LAK + Landauer transport predicts that the Σ21 (4-21)[11-2] symmetric tilt grain boundary in rock-salt ZrN (remark: the same calculation in r2SCAN missed its lab check on pure metals' clean boundaries) has a specific resistance (resistance × area) of 1.76 fΩ m², a mean probability of electron backscattering at the interface of 66.3 % and an area-normalized Landauer conductance of 0.3764 ×10¹⁵ S/m².
LAK + Landauer transport predicts that the boundary in a bicrystal of WC-type TaN twinned on (50-54) (remark: the same calculation in r2SCAN missed its lab check on pure metals' clean boundaries; a lower structure may exist; sensitive to the cell, as the crystal has few channels) has a specific resistance (resistance × area) of 129 fΩ m², a mean probability of electron backscattering at the interface of 77.0 % and an area-normalized Landauer conductance of 0.005973 ×10¹⁵ S/m².
PBEsol + Landauer transport gives the [1-100] symmetric tilt grain boundary with boundary plane (11-25) in hcp Zr (remark: the same calculation in r2SCAN missed its lab check; may depend on the cell's size; the boundary changed form in its last relaxation) a specific resistance (resistance × area) of 3.09 fΩ m², a mean probability of electron backscattering at the interface of 65.4 % and an area-normalized Landauer conductance of 0.2116 ×10¹⁵ S/m².
PBEsol + Landauer transport gives the fcc Cu(111)/B (12 atoms/nm²)/fcc Cu(111) interface (listed from the bottom up, close-packed rows parallel, the two leads aligned) (remark: the same calculation in r2SCAN missed its lab check on sharp joins of pure metals; an idealized interface; a lower structure may exist) a specific resistance (resistance × area) of 0.457 fΩ m², a mean probability of electron backscattering at the interface of 33.7 % and an area-normalized Landauer conductance of 0.7388 ×10¹⁵ S/m².
PBEsol + Landauer transport predicts that the asymmetric 48.9° grain boundary (1 -4 0)/(-10 -2 7) (Σ51) in fluorite PtAl2 (remark: the same calculation in r2SCAN missed its lab check on pure metals' clean boundaries) has a specific resistance (resistance × area) of 0.973 fΩ m², a mean probability of electron backscattering into the (1 -4 0) grain for incidence from that grain of 47.7 %, a mean probability of electron backscattering into the (-10 -2 7) grain for incidence from that grain of 46.6 % and an area-normalized Landauer conductance of 0.4848 ×10¹⁵ S/m².
LAK + Landauer transport predicts that the Σ5 (001) twist grain boundary in fcc Ag (remark: the same calculation in r2SCAN missed its lab check) has a specific resistance (resistance × area) of 0.184 fΩ m², a mean probability of electron backscattering at the interface of 13.6 % and an area-normalized Landauer conductance of 0.7385 ×10¹⁵ S/m².